r²SCAN+rVV10 predicts that Pm-3m TmIn3(111) on P-3m1 BaMg2As2(0001) has a minimum atom–atom distance between film and substrate of 2.80 Å and an interface dipole potential of 0.976 eV.
r²SCAN+rVV10 gives P6/mmm SrAg5(10-10) on C2/m Al2O3(100) a minimum atom–atom distance between film and substrate of 2.67 Å and an interface dipole potential of 0.169 eV.
r²SCAN+rVV10 gives a cubic Au(111)/orthorhombic Bi₂TeO₆(111) stack a minimum atom–atom distance between film and substrate of 2.26 Å and an interface dipole potential of 0.500 eV.
r²SCAN+rVV10 gives a cubic Ag(110)/monoclinic LiTa₃O₈(110) stack a minimum atom–atom distance between film and substrate of 2.33 Å and an interface dipole potential of -1.19 eV.